DFT results

Within DFT-LDA, tetragonal NiPtW (P4/nmm) (remark: doubtful: it includes the strain energy of another functional's geometry) is found to have an E_form of -0.1 eV/atom.
tetragonal Hf3Rh2Ti (P4mm) ((001) in-plane biaxial strain of -2.25%, no out-of-plane cell relaxation) was studied in PET-OMAD-S (machine-learned potential), where its strain energy equals 19.19 meV/atom and its average in-plane stress (tensile positive) equals -8.236 GPa.
Within r²SCAN, orthorhombic MgS3Sn2 (Immm) is found to have an E_form of -0.8 eV/atom.
tetragonal AuIr4Ni (P4/mmm) was studied in MACE-MPA-0 (machine-learned potential), where its VRH shear modulus G equals 96.03 GPa, its VRH Young's modulus equals 256.9 GPa, its single-crystal elastic constant C11 equals 496.9 GPa, its single-crystal elastic constant C12 equals 157.8 GPa, its single-crystal elastic constant C13 equals 195.9 GPa and its single-crystal elastic constant C33 equals 318.5 GPa.